Calculated properties

| Crystal | Space group | Case | Theory | Remark | Result |
|---|---|---|---|---|---|
| MoWS3Se | P3m1 | neutral Mo vacancy defect (VMo), 24-atom supercell | PBE+D3(BJ) | - | mean outward shift of the defect site's first shell of neighbours -0.054 Å; largest shift of a host atom 0.099 Å |
| fcc Ru | - | Zn on a lattice site (ZnRu), substituted fraction x = 1/27 | DFT (PBEsol) | - | density of states within about 0.4 eV of the Fermi level 0.986 states/eV per atom |
| Hg3AuS2 | Pmma | - | rSCAN | doubtful: it includes the strain energy of another functional's geometry | formation energy 0.00 eV/atom |
| C | - | Si on a lattice site (SiC) in a sheet, Si doping level: 3.12% | RPBE | doubtful | electron affinity 4.24 eV |
| NbWSe2S2 | P3m1 | - | GFN1-xTB (tight binding) | - | density of states within about 0.4 eV of the Fermi level 0.524 states/eV per atom |
| GaIn2As2Sb | P3m1 | (11-20) surface plane, d_slab = 8.6 Å | PBE+D4 | - | theoretical band gap 0.88 eV |
| AuBi2 | - | (111) film, about 8 Å thick | DFT (PBE) | - | density of states within about 0.2 eV of the Fermi level 0.452 states/eV per atom |
| TaTiC2 | R-3m | (11-20) surface plane, d_slab = 4.6 Å | PET-OMat-S (machine-learned potential) | - | surface energy 3.44 J/m2 |
| SbBr3 | C2/m | - | PBE+D3(BJ) | - | lattice constant a 6.980 Å; lattice constant b 12.10 Å; lattice constant c 6.810 Å |
| CdMg5Te5Se | P31m | - | PET-OMat-S (machine-learned potential) | - | bulk modulus 36 GPa |
| NiCoFe2 | P4/mmm | (110) surface plane, d_slab = 4.1 Å | DFT (PBE) | - | density of states within about 0.2 eV of the Fermi level 0.718 states/eV per atom; spin polarisation near the Fermi level -59.75 %; largest spin moment on one atom 2.932 μB |
| ordered AlAs0.5Sb0.5 | P3m1 | neutral antisite As on the Al sublattice (AsAl) (site 6 of 6), 48-atom supercell | r²SCAN+D4 | - | net spin moment of the cell 0.001 μB; largest spin moment on one atom 0.000 μB |
| SnGe3Si2N8 | Pm | neutral antisite N on the Ge sublattice (NGe) (site 2 of 3), 28-atom cell, chemical potentials of the pure elements | DFT (PBE) | - | formation energy 7.62 eV |
| Nb3V2TaN6 | P-62m | (10-10) surface plane, d_slab = 4.3 Å | DFT (PBE) | - | surface energy 2.72 J/m2 |
| La4InSnGe4 | P4/m | neutral Ge vacancy, 30-atom cell | optB88-vdW | - | density of states within about 0.4 eV of the Fermi level 0.485 states/eV per atom |
| InAlAsBi | R3m | Se-on-Bi substitution (SeBi), Se doping level: 25% | DFT (PBEsol) | - | lattice constant a 4.349 Å; lattice constant c 21.48 Å; mean distance from the doped site to its 4 nearest neighbours 2.674 Å; change in volume per atom -1.829 % |